Computed values

r2SCAN on HSE06 geometries predicts that chromium at the silicon position (Cr_Si) in β-silicon nitride (charge 0, spin 1, about Cs symmetry, nucleus: Si with 4 N at 1.71 to 1.74 Å, 2.94 Å from the atom with the most spin, mean of 4 alike) has a net unpaired spin inside the atomic Voronoi polyhedron of 0.008 electrons.

r2SCAN+rVV10 gives Ca-substituted wurtzite ZnO (8.33% cation-site substitution) ((0001) film, +2% epitaxial strain, one Zn44Ca4O48 SQS supercell) (remark: not checked against measurements) an a of 3.337 Å and a unit-cell edge c of 5.074 Å.

HSE06 on r2SCAN+rVV10 geometries gives an isolated slab with 8 metal-atom layers built from bulk ferroelectric Pca21 ZrO2 in the (101) orientation (polar c axis, NH2⁻ groups added to the positive face and H⁺ ions to the negative face, 1 of each per 37 Å² surface cell) (remark: not checked against measurements; sensitive to the arrangement of H; the k-mesh can miss a band edge) an ionization energy (IE) of the surface toward which the polarization points of 6.78 eV, an ionization energy of the negative polar surface of 6.53 eV, an electron affinity (positive polarization face) of 1.87 eV, an electron affinity E_vac − EC on the side with negative bound polarization charge of 1.63 eV and a calculated Eg (counting any surface states) of 4.9 eV.

r2SCAN+rVV10 gives a loss peak (mostly the C-H stretch of CH3 bonded to N; the highest in wavenumber of 3 such) in the infrared difference spectrum (after less before, reacting groups only, field normal to the surface, 20 cm-1 line width) of the step NMe2* + H* → HNMe2 (earlier: HNMe2 dissociates at a bond to H) on adsorbate-free Ru(0001) (1.0 nm² surface cell) (remark: not checked against measurements; the product may have lower forms) a magnitude of the negative IR difference peak per cell, as the intensity of one line of equal height of 25 km/mol.

HSE06 on r2SCAN geometries gives the ISF lying in the (111) plane of BAs (boron arsenide) [F-43m, no. 216] (2% biaxial compressive strain in the plane, periodic repeat of 47 Å) (remark: not checked against measurements) a calculated bandgap of the fault-free crystal of 1.695 eV.

rev-vdW-DF2 with spin-orbit coupling predicts that a stack of α-In2Se3 (fourfold side up), α-In2Se3 (fourfold side down) and α-In2Se3 (fourfold side down) (bottom to top) in AcBbA BaAcB AbBcA stacking (anion positions in capital letters, lowest atomic plane first) (remark: not checked against measurements; rough, as the gap is nearly or fully closed) has a mean electrostatic potential at the atomic positions in layer 2 referenced to that in layer 1 (bottom layer counted first) of 165.7 mV and a mean electrostatic potential at the atomic positions in layer 3 referenced to that in layer 2 (bottom layer counted first) of -755.5 mV.

r2SCAN+rVV10 gives TiCp2Me2 adsorbed on bare Cu(111) (molecular adsorption, coverage 1.14 nm⁻²) a net QTAIM charge of the adsorbate of 0.02 e and an adsorption-induced work function change of -1.53 eV.

r2SCAN+rVV10 predicts that one V atom on free-standing monolayer 1H-MoS2 with a 21.8° tilt boundary of pentagons and heptagons, with S-S bonds (remark: this method missed its lab check) has an adsorption energy at the most stable site, relative to the isolated atom (positive = bound) of 6.82 eV, a transition-state energy relative to the isolated atom, for passage through the sheet of -4.76 eV, an energy relative to bulk V at its deepest site of -1.91 eV, an energy change on moving one V atom from the bulk to the transition state for crossing the sheet of 0.15 eV, an energy relative to an adatom on the pristine sheet at its deepest site of -4.38 eV and an ETS for penetration vs. adatom on the pristine sheet of -2.32 eV.

r²SCAN predicts that shear displacement by [100] across the (010) plane in TaAl3 (tantalum trialuminide) [I4/mmm, no. 139] (glide plane in the 1.92 Å interlayer gap) has a Burgers vector magnitude of the slip of 3.835 Å.

r2SCAN-D4//ωB97X-D3(BJ) gives electron-impact ion-pair formation from gas-phase SbO2 giving SbO⁺ and O⁻ (remark: not checked against measurements) a thermochemical threshold at 0 K of 9.99 eV.

CCSD(T)//ωB97X-D3(BJ) predicts that the gas-phase dissociative ionization e⁻ + PhOMe → Ph + OCH3⁺ (rearranged) + 2 e⁻ (parent molecule: anisole) has a thermochemical threshold at 0 K of 11.47 eV.

PBEsol on r2SCAN+rVV10 geometries gives perovskite CaTiO3:La,Sc (2 La_Ca + 2 Sc_Ti per 8 f.u.) (one special quasirandom structure, stress-free, space group P1, pseudo-cubic axes ordered a ≤ b ≤ c) (remark: not checked against measurements) an average Born effective charge of La along the a axis of 4.19 e, an average Born dynamical charge of La along b of 3.91 e, a mean Born effective charge Z*cc of La of 4.20 e, an average Born effective charge of Ca along the a axis of 2.41 e, an average Born dynamical charge of Ca along b of 2.64 e and a mean Born effective charge Z*cc of Ca of 2.46 e.

HSE06 (relaxed in HSE06) gives N on O's site in amorphous Ga2O3 (at an O site originally bonded to Ga at 1.81 Å, Ga at 1.87 Å, Ga at 1.92 Å, Fermi level at the conduction band minimum, against ½N2 and ½O2) (remark: a learned potential made the glass; not checked against measurements, and a related check on crystals missed; one site in one model) an E_form, charge state +1 of 6.57 eV, an E_form, charge state 0 of 4.87 eV and an E_form, charge state -1 of 3.11 eV.

RPBE ΔSCF on r2SCAN+rVV10 geometries predicts that a surface Ru atom (bonded to 6 Al and 4 Ru, and to C and Ga of the adsorbate; 0.2 Å above the adsorbate-free surface's top heavy atom) beside reacted GaMe3 (split into CH3Ga (on Ru), CH3 (on Ru) and CH3 (on Al and Ru)) on clean RuAl(110) (adsorbed at a surface density of 1.00 × 10¹⁴ per cm²) (remark: its lab check passed, but had no case like this; other products may be lower) has a Ru 3d5/2 binding energy shift relative to the substrate peak of 0.30 eV.

rev-vdW-DF2//r2SCAN+rVV10 gives aniline adsorbed on bare hexagonal La2O3(0001) (molecular adsorption, coverage 0.83 nm⁻²) an adsorbate binding energy Eb (more negative = stronger binding) of -0.95 eV.

r2SCAN+rVV10 predicts that planar-constrained hexagonal h-Al0.75Sc0.25N doped with Si on 18.8% of cation sites and charge-balanced by 6.25% cation vacancies (fully relaxed, single Al24Sc12Si9N48 SQS) has an ECN of Al of 4.4, a mean bond length around Al of 1.947 Å, an ECN of Si of 4.0, a mean bond length around Si of 1.802 Å, an ECN of Sc of 4.7 and a mean bond length around Sc of 2.099 Å.

RPBE gives a 6-atom Ni cluster on bare WC(0001), ending in W (unreacted with the surface) (remark: the same calculation in r2SCAN+rVV10 missed its lab check; a larger cell may hold a lower, longer shape) an energy of the heaped or upright form less the flat-lying form of 1.34 eV.

PBE0-D3(BJ)//ωB97X-D3(BJ) gives the gas-phase dissociation InEt(hmds) → In(hmds) + C2H5 (hmds: bis(trimethylsilyl)amido) (remark: not checked against measurements) a bond dissociation energy at 0 K of 0.53 eV.

r2SCAN+rVV10//rev-vdW-DF2 gives OH adlayer on the Al-terminated θ-CuAl2(001) surface (supercell area of 1.46 nm²) (remark: not checked against measurements) a mean energy of formation per adsorbate from H2O(g) and H2(g) at 0.7 per nm² of -1.74 eV.

HSE06 gives Au on Si's site next to interstitial F in diamond cubic Si [Fd-3m] (net spin 0 μB at charge +2 and 1 μB at charge +1) (remark: it has rearranged away from the named sites) a configuration-coordinate difference ΔQ between the q = +2 and q = +1 equilibrium geometries of 2.42 amu^½ Å and a maximum ionic displacement between the +2 and +1 charge states of 0.15 Å.

r2SCAN + Landauer transport gives Ti at the Σ5 (310)[001] symmetric tilt grain boundary in fcc Ir (substituting for Ir, 1.07 solute atoms per nm²) (remark: this method missed its lab check on pure metals' clean boundaries; may not be converged) an added area-specific resistance vs. the undoped boundary of 0.055 fΩ m², an areal resistance of 0.844 fΩ m², a mean electron reflection probability of 63.3 % and a Landauer–Büttiker conductance per unit area of 0.7500 ×10¹⁵ S/m².

r2SCAN+rVV10 predicts that the reaction O-H* + O-Hf(NEt2)3* → (O)2Hf(NEt2)2* + HNEt2 (later ligand exchange; following O-H* + Hf(NEt2)4 → O-Hf(NEt2)3* + HNEt2; the grafted Hf is bonded to two O of the surface) on m-HfO2(-111) surface with mixed hydroxylation, 2.3 bridging and 2.3 terminal OH per nm² (1.31 nm² supercell) has a transition-state Bader charge of the reacting O atom of -1.31 e, a transition-state Bader charge of the reacting H atom of 0.56 e and a transition-state Bader charge of the reacting N atom of -1.23 e.

ωB97M-V/SMD//B3LYP-D4 with no outer waters gives aqueous [MoO3F(H2O)]⁻ (distorted trigonal bipyramidal, singlet) an E_HOMO of -10.288 eV, a LUMO energy level (E_LUMO, potentially a diffuse state) of 0.784 eV, a continuum solvation free energy ΔG_solv of -300.1 kJ mol⁻¹ and a dipole moment relative to the centre of mass of 6.75 D.

LAK on r2SCAN geometries gives an O atom (neighbours Ga at 1.81 Å (which has 4 O), Zn at 1.89 Å (3 O), Zn at 1.97 Å (4 O); 2.97 Å from the defect) at an O vacancy holding one H (charge +1; as H on metal; the missing O was bonded to 2 Ga and 2 Zn; nearest metals Zn at 1.6 Å, Zn at 2.2 Å, Ga at 2.3 Å, Ga at 2.6 Å and Ga at 3.5 Å) in a-InGaZnO4 (cooling rate 3 K/ps) (remark: such values missed their lab check; a learned potential made the glass) a nuclear quadrupole coupling constant C_Q of ¹⁷O of 4.43 MHz and a quadrupolar asymmetry parameter ηQ of 0.33.